{"compound": "α-germanium", "system": "substitutional P (P_Ge), charge +1", "method": "PBEsol (partly with r2SCAN force constants) + T-matrix", "remark": "not checked against measurements; the host's gap nearly or wholly closes in this functional", "ν_res for phonon scattering [THz]": 3.3}
{"compound": "zinc-blende gallium(III) arsenide", "system": "I dopant on an As site (I_As), charge +2", "method": "r2SCAN + T-matrix", "remark": "not checked against measurements; the defect's scattering is probably a little low; a weak resonance can come from the cell's size", "ν_res for phonon scattering [THz]": 3.5}
{"compound": "zinc-blende gallium(III) phosphide", "space_group": "F-43m, #216", "system": "H interstitial (H_i), charge -1", "method": "PBEsol (partly with r2SCAN force constants) + T-matrix", "remark": "not checked against measurements; the defect's scattering is probably a little low; a weak resonance can come from the cell's size", "ν_res for phonon scattering [THz]": 1.5}
{"compound": "zinc-blende InP", "space_group": "F-43m", "system": "Sn on P's site, charge -1", "method": "r2SCAN + T-matrix", "remark": "not checked against measurements; the defect's scattering is probably a little low; a weak resonance can come from the cell's size", "ν_res for phonon scattering [THz]": 1.5}
{"compound": "indium gallium zinc oxide", "space_group": "R3m, #160", "system": "Nb dopant on a Zn site (Nb_Zn), ordered model, charge +3", "method": "HSE06 (partly with r2SCAN force constants) + T-matrix", "remark": "not checked against measurements; the defect's scattering is probably a little low; a weak resonance can come from the cell's size; the real, disordered material conducts heat much less well", "ν_res for phonon scattering [THz]": 1.9}
{"compound": "bixbyite indium(III) oxide", "space_group": "Ia-3, #206", "system": "Al dopant on an In site (Al_In), S6-symmetric In site, charge +2", "method": "HSE06 (partly with r2SCAN force constants) + T-matrix", "remark": "not checked against measurements; the defect's scattering is probably a little low; a weak resonance can come from the cell's size; rough, as an atom is too loosely held to be harmonic", "ν_res for phonon scattering [THz]": 0.91}
{"compound": "4H-silicon carbide", "space_group": "P6_3mc, #186", "system": "W dopant on a Si site (W_Si), 4H polytype, quasi-cubic (k) Si site, neutral, 2 unpaired electrons", "method": "PBEsol (partly with r2SCAN force constants) + T-matrix", "remark": "not checked against measurements; leaves out scattering by the defect's spin or reorientation; from a small supercell, whose images affect the defect strongly", "ν_res for phonon scattering [THz]": 2.5}
{"compound": "wurtzite aluminum nitride", "space_group": "P6_3mc, #186", "system": "Se dopant on a N site (Se_N), charge -1", "method": "PBEsol (partly with r2SCAN force constants) + T-matrix", "remark": "not checked against measurements; the defect's scattering is probably a little low; a weak resonance can come from the cell's size", "ν_res for phonon scattering [THz]": 4.0}
{"compound": "α-aluminum oxide", "space_group": "R-3c, #167", "system": "Pb dopant on an Al site (Pb_Al), charge +1", "method": "PBEsol (partly with r2SCAN force constants) + T-matrix", "remark": "not checked against measurements; the defect's scattering is probably a little low; a weak resonance can come from the cell's size", "ν_res for phonon scattering [THz]": 3.1}
{"compound": "C", "space_group": "Fd-3m", "system": "interstitial N, charge +1", "method": "PBEsol (partly with r2SCAN force constants) + T-matrix", "remark": "not checked against measurements; from a small supercell, whose images affect the defect strongly; the force constants are rough", "ν_res for phonon scattering [THz]": 8.9}
{"compound": "c-boron nitride", "system": "Na dopant on a B site (Na_B), charge +1, 3 unpaired electrons", "method": "HSE06 (partly with r2SCAN force constants) + T-matrix", "remark": "not checked against measurements; the defect's scattering is probably a little low; a weak resonance can come from the cell's size; leaves out scattering by the defect's spin or reorientation; from a small supercell, whose images affect the defect strongly", "ν_res for phonon scattering [THz]": 4.9}
{"compound": "rock-salt magnesia", "system": "Ti dopant on a Mg site (Ti_Mg), charge +2", "method": "PBEsol (partly with r2SCAN force constants) + T-matrix", "remark": "not checked against measurements; the defect's scattering is probably a little low; a weak resonance can come from the cell's size", "ν_res for phonon scattering [THz]": 5.9}